Simulation summary

When the hydrolysis of the Si-H bond of Si(GeH3)(OH)2-H (SiGe cluster model) in water (3 additional explicit water molecules, pure water, associative mechanism) is calculated with ωB97M-V/C-PCM//B3LYP-D4 (remark: this method missed its lab check; the change with temperature is unreliable), the log10 of the Eyring rate per bond in s⁻¹ (80 °C, in pure water) is -3.7 and the log10 of the Eyring rate per bond in s⁻¹ (160 °C, in pure water) is -2.2.
We ran LC-ωPBE-D3(BJ)/SMD//B3LYP-D4 on the H3PO4-assisted SiF3-NH2 + H2O reaction (aqueous Si–N cleavage, silicon nitride cluster model) (with 3 extra explicit water molecules and 1 M etchant, via an associative route) (remark: this method missed its lab check; the change with temperature is unreliable; ωB97M-V's Si-N barriers are far below those from measured etch rates) and found that its log10 of the Eyring rate per bond in s⁻¹ (80 °C, 1 mol/L of etchant) is 1.9 and its log10 of the Eyring rate per bond in s⁻¹ (160 °C, 1 mol/L of etchant) is 4.2.
When the aqueous reaction between the OH⁻ anion and Si(OH)3-CH(SiH3)2 (a cluster analogue of SiC or SiCO) that breaks the Si–C linkage (with 3 extra explicit water molecules and 1 M etchant, via an associative route) is calculated with ωB97M-V/C-PCM//B3LYP-D4 (remark: this method missed its lab check; the change with temperature is unreliable), the log10 of the Eyring rate per bond in s⁻¹ (80 °C, 1 mol/L of etchant) is 2.3.
When the aqueous cleavage of the Al-O bond of Al(OH)F(H2O)-OAl(OH)2(H2O) (a cluster model of Al2O3) by OH⁻ (3 further explicit waters, etchant at 1 mol/L, hydrolysis) is calculated with LC-ωPBE-D3(BJ)/SMD//B3LYP-D4 (remark: this method missed its lab check; the change with temperature is unreliable; the metal has fewer neighbors than in many solids, so may react far more easily than its film; the metal may hold too few waters; ωB97M-V's barriers on metals are below measured ones; forms with a further bridge, which can be much lower, were left out), the log10 of the Eyring rate per bond in s⁻¹ (80 °C, 1 mol/L of etchant) is 8.1.
When the aqueous cleavage of the Si-F bond of Si(SiH3)3-F (a cluster model of silicon after a halogen's etch) by water (3 further explicit waters, in pure water, associative path) is calculated with PBE0-D3(BJ)/SMD//B3LYP-D4 (remark: this method missed its lab check; the change with temperature is unreliable), the log10 of the Eyring rate per bond in s⁻¹ (80 °C, in pure water) is 0.5 and the log10 of the Eyring rate per bond in s⁻¹ (160 °C, in pure water) is 1.1.
When the aqueous cleavage of the Hf-N bond of Hf(NH2)3-NHHf(NH2)3 (a cluster model of a nitrogen-rich nitride of Hf) by H3PO4 (plus 3 explicit H2O, etchant conc. 1 M, route beginning with attachment of the incoming group to the metal) is calculated with r2SCAN-D4/SMD//B3LYP-D4 (remark: this method missed its lab check; the change with temperature is unreliable; another path, with a much lower barrier, may be taken instead; the metal has fewer neighbors than in many solids, so may react far more easily than its film; the metal may hold too few waters; ωB97M-V's barriers on metals are below measured ones; forms with a further bridge, which can be much lower, were left out), the log10 of the Eyring rate per bond in s⁻¹ (80 °C, 1 mol/L of etchant) is 1.8 and the log10 of the Eyring rate per bond in s⁻¹ (160 °C, 1 mol/L of etchant) is 3.9.
When the reaction of Si(SiH3)2(OH)-SiH3 with H2O2/HCl in water (Si-Si bond oxidation, silicon cluster model) (extra explicit H2O: 3, etchant: 1 M and preassociated, oxidation: multistep) is calculated with LC-ωPBE-D3(BJ)/SMD//B3LYP-D4 (remark: this method missed its lab check; the change with temperature is unreliable), the log10 of the Eyring rate per bond in s⁻¹ (80 °C, 1 mol/L of preassociated etchant) is -8.8.
We ran r2SCAN-D4/SMD//B3LYP-D4 on Si-O bond breaking by H2O, with assistance from H3PO4, in the water-solvated Si(OSiH3)3-OSiH3 cluster model of SiO2 (extra explicit H2O: 3, etchant: 1 mol/L, pathway: direct, no adduct) (remark: this method missed its lab check; the change with temperature is unreliable) and found that its log10 of the Eyring rate per bond in s⁻¹ (80 °C, 1 mol/L of etchant) is -1.4 and its log10 of the Eyring rate per bond in s⁻¹ (160 °C, 1 mol/L of etchant) is -1.0.
When the aqueous cleavage of the Si-N bond of Si(NH2)2F-NHSiH3 (a cluster model of silicon nitride) by HF with acetic acid (3 further explicit waters, etchant at 1 mol/L, its parts already together, associative path) is calculated with PBE0-D3(BJ)/SMD//B3LYP-D4 (remark: this method missed its lab check; the change with temperature is unreliable; probably overstates the barrier, as another protonated group would leave first; ωB97M-V's Si-N barriers are far below those from measured etch rates), the log10 of the Eyring rate per bond in s⁻¹ (80 °C, 1 mol/L of preassociated etchant) is 6.1.
When H2SO4-promoted Si–O hydrolysis in water of Si(OSiH3)2(CH3)-OSiH3 (a cluster model of low-k organosilicate glass) (associative reaction path, 1 M etchant as a preformed complex, 3 added explicit waters) is calculated with PBE0-D3(BJ)/SMD//B3LYP-D4 (remark: this method missed its lab check; the change with temperature is unreliable), the log10 of the Eyring rate per bond in s⁻¹ (80 °C, 1 mol/L of preassociated etchant) is -2.1 and the log10 of the Eyring rate per bond in s⁻¹ (160 °C, 1 mol/L of preassociated etchant) is -1.1.
We ran LC-ωPBE-D3(BJ)/SMD//B3LYP-D4 on the reaction of aqueous HF with Ge(SiH3)2F-H (a cluster model of SiGe) that breaks the Ge-H bond (with 3 extra explicit water molecules and 1 M etchant, via an associative route) (remark: this method missed its lab check; the change with temperature is unreliable; ωB97M-V's barriers for Ge and SiGe are far above those from measured etch rates) and found that its log10 of the Eyring rate per bond in s⁻¹ (80 °C, 1 mol/L of etchant) is -7.3.
When HO2⁻ oxidation of the germanium–hydrogen bond of Ge(GeH3)3-H, a cluster representing germanium, in aqueous medium (oxidation by a one-step mechanism, 1 mol dm⁻³ etchant, 3 explicit water molecules added) is calculated with ωB97M-V/C-PCM//B3LYP-D4 (remark: this method missed its lab check; the change with temperature is unreliable; probably too high, as this functional overestimates saddles with a long O-O bond; ωB97M-V's barriers for Ge and SiGe are far above those from measured etch rates), the log10 of the Eyring rate per bond in s⁻¹ (80 °C, 1 mol/L of etchant) is -8.5.
We ran DLPNO-CCSD(T)/CBS//B3LYP-D4 plus ωB97M-V/SMD solvation on Si-Si bond cleavage in SiH2(OH)-SiF3 (a cluster model of silicon) by HF2⁻ in aqueous solution (with 3 extra explicit water molecules and 1 M etchant, via an associative route) (remark: this method missed its lab check; the change with temperature is unreliable) and found that its log10 of the Eyring rate per bond in s⁻¹ (80 °C, 1 mol/L of etchant) is 6.3.
When the aqueous cleavage of the In-O bond of In(OH)2(H2O)-OSn(OH)3 (a cluster model of an oxide of In, Ga, Zn or Sn, such as IGZO or ITO) by HCl (3 extra explicit H2O, [preassociated etchant] = 1 M, via initial coordination of the entering group to the metal) is calculated with r2SCAN-D4/SMD//B3LYP-D4 (remark: this method missed its lab check; the change with temperature is unreliable; the metal has fewer neighbors than in many solids, so may react far more easily than its film; the metal may hold too few waters; ωB97M-V's barriers on metals are below measured ones; forms with a further bridge, which can be much lower, were left out), the log10 of the Eyring rate per bond in s⁻¹ (80 °C, 1 mol/L of preassociated etchant) is 6.7.
When the aqueous cleavage of the Si-O bond of Si(OSiH3)2(CH3)-OSiH3 (a cluster model of a low-k organosilicate) by water (helped by F⁻) (with 3 extra explicit water molecules and 1 M etchant, via an associative route) is calculated with r2SCAN-D4/SMD//B3LYP-D4 (remark: this method missed its lab check; the change with temperature is unreliable), the log10 of the Eyring rate per bond in s⁻¹ (80 °C, 1 mol/L of etchant) is -3.7.
We ran ωB97M-V/C-PCM//B3LYP-D4 on the aqueous cleavage of the Si-N bond of SiCl(OH)2-NHSiH3 (a cluster model of nitride with leftover Cl) by water (helped by H3PO4) (with 3 extra explicit water molecules and 1 M etchant, via an associative route) (remark: this method missed its lab check; the change with temperature is unreliable; ωB97M-V's Si-N barriers are far below those from measured etch rates) and found that its log10 of the Eyring rate per bond in s⁻¹ (80 °C, 1 mol/L of etchant) is 3.9 and its log10 of the Eyring rate per bond in s⁻¹ (160 °C, 1 mol/L of etchant) is 3.5.
When silicon–carbon bond cleavage by HF under aqueous conditions for SiC or SiCO modeled as the cluster SiF3-CH(SiH3)2 (with 3 extra explicit water molecules and 1 M etchant, via an associative route) is calculated with r2SCAN-D4/SMD//B3LYP-D4 (remark: this method missed its lab check; the change with temperature is unreliable), the log10 of the Eyring rate per bond in s⁻¹ (80 °C, 1 mol/L of etchant) is -8.8.
We ran LC-ωPBE-D3(BJ)/SMD//B3LYP-D4 on Si-N bond scission by aqueous H3PO4 in Si(NHSiH3)3-NH2 (a model cluster for Si3N4) (with 3 extra explicit water molecules and 1 M etchant, via an associative route) (remark: this method missed its lab check; the change with temperature is unreliable; ωB97M-V's Si-N barriers are far below those from measured etch rates) and found that its log10 of the Eyring rate per bond in s⁻¹ (80 °C, 1 mol/L of etchant) is 8.1 and its log10 of the Eyring rate per bond in s⁻¹ (160 °C, 1 mol/L of etchant) is 7.8.
When aqueous-phase Si–Br hydrolysis of SiH3-Br by H2O (3 additional explicit water molecules, pure water, associative mechanism) is calculated with PBE0-D3(BJ)/SMD//B3LYP-D4 (remark: this method missed its lab check; the change with temperature is unreliable; rough, as its top isn't a saddle), the log10 of the Eyring rate per bond in s⁻¹ (80 °C, in pure water) is 9.1 and the log10 of the Eyring rate per bond in s⁻¹ (160 °C, in pure water) is 8.8.
When the oxidation by aqueous H2O2 of the Si–Si bond in silicon modeled as a Si(SiH3)2(OH)–SiH3 cluster (3 more waters included explicitly, 1 mol dm⁻³ etchant, oxidation proceeds stepwise) is calculated with ωB97M-V/C-PCM//B3LYP-D4 (remark: this method missed its lab check; the change with temperature is unreliable), the log10 of the Eyring rate per bond in s⁻¹ (80 °C, 1 mol/L of etchant) is -5.2.
When Si-H bond cleavage in Si(GeH3)(OH)2-H (SiGe cluster model) by aqueous OH⁻ (with 3 extra explicit water molecules and 1 M etchant, via an associative route) is calculated with ωB97M-V/C-PCM//B3LYP-D4 (remark: this method missed its lab check; the change with temperature is unreliable), the log10 of the Eyring rate per bond in s⁻¹ (80 °C, 1 mol/L of etchant) is 6.6.
We ran ωB97M-V/C-PCM//B3LYP-D4 on aqueous-phase silicon–oxygen bond cleavage by HF in hydrogen silsesquioxane modeled as the SiH2(OSiH3)–OSiH3 cluster (with 3 extra explicit water molecules and 1 M etchant, via an associative route) (remark: this method missed its lab check; the change with temperature is unreliable) and found that its log10 of the Eyring rate per bond in s⁻¹ (80 °C, 1 mol/L of etchant) is 1.9.
We ran LC-ωPBE-D3(BJ)/SMD//B3LYP-D4 on the aqueous cleavage of the Si-O bond of Si(OH)2F-OSiH3 (a cluster model of SiO2) by acid hydrolysis with H3O⁺ (6 further explicit waters, etchant at 1 mol/L, associative path) (remark: this method missed its lab check; the change with temperature is unreliable; probably too high, as the hydronium must stay beside the bond) and found that its log10 of the Eyring rate per bond in s⁻¹ (80 °C, 1 mol/L of etchant) is 0.7 and its log10 of the Eyring rate per bond in s⁻¹ (160 °C, 1 mol/L of etchant) is 0.9.
When the oxidation by aqueous H2O2 of the Si–Si bond in silicon modeled as a SiH(SiH3)2–SiH3 cluster (3 more waters included explicitly, 1 mol dm⁻³ etchant, oxidation proceeds stepwise) is calculated with ωB97M-V/C-PCM//B3LYP-D4 (remark: this method missed its lab check; the change with temperature is unreliable), the log10 of the Eyring rate per bond in s⁻¹ (80 °C, 1 mol/L of etchant) is -9.4.